DFT results

PBE0-1/3 run on monoclinic Br2CaPbTe (#10) (remark: doubtful: it includes the strain energy of another functional's geometry) finished: excess enthalpy over a mechanical mixture of R-3m Pb2TeBr2 and R-3m Ca2TeBr2 = -5.909 meV/atom